Calculated properties

- beryllium-doped GaAs with a dopant concentration of 10^18.5 cm⁻³, grown at 520 °C and anion share 0.5: VASP (PBEsol) (remark: in holes, at the solubility limit) log10 of the doping limit per cm³ 20.38
- Tl2SrXeS2 (space group P-3m1, No. 164): hybrid DFT (HSE06) calculated band gap 2.43 eV